{"compound": "CdMg2Se3", "space_group": "C2/m", "method": "r2SCAN+rVV10", "K0 [GPa]": 70}